{"compound": "amorphous InGaZnO4 (cooled at 270 K/ps)", "system": "In atom (bonded to 5 O at 2.02 to 2.46 Å), defect-free, quenched sample 4", "method": "HSE06 on r²SCAN geometries", "remark": "such values missed their lab check, which had only other elements; a learned potential made the glass", "¹¹⁵In quadrupolar coupling constant C_Q [MHz]": 330}